DFT results

crystal, system, theory, remark, ⁷¹Ga NMR quadrupolar coupling parameter C_Q [MHz]
InGaZnO4 quenched into the amorphous state at 270 K ps⁻¹, "Ga atom (bonded to 4 O; 3.40 Å from the defect) at an O vacancy (charge +2; the missing O was bonded to 1 In, 1 Ga and 2 Zn; nearest metals Ga at 2.2 Å, In at 2.4 Å, Zn at 2.7 Å, Zn at 2.9 Å and Ga at 3.3 Å)", LAK on r²SCAN geometries, such values missed their lab check; a learned potential made the glass, 19.5